First-principles data

Crystal  Space group  System  Functional  Result  experiment
BeO (beryllium oxide)  Pm3̄n, no. 223  at 5 GPa  PBEsol  min. optical phonon freq. at Γ (imag. as negative) 316.4 cm-1; average κL at 300 K 70.48 W/(m K); orientation-averaged phonon thermal conductivity at 300 K for isotopically pure material 70.66 W/(m K)  BeO (P63mc) at ambient pressure: thermal conductivity 220 W/(m K)
RuNiPd₈V₂  C2/m, no. 12  +2.4% axial strain in the [010] direction  PBEsol  min. optical phonon freq. at Γ (imag. as negative) -59.65 cm-1  -
Ga₂Pd₂ScBa  P3̄m1, no. 164  -  HSE06  min. optical phonon freq. at Γ (imag. as negative) 52.85 cm-1  -
NiSnO₃ (nickel stannate)  R3̄, no. 148  -1.5% axial strain in the [112̄0] direction  PBEsol  min. optical phonon freq. at Γ (imag. as negative) 139.2 cm-1  -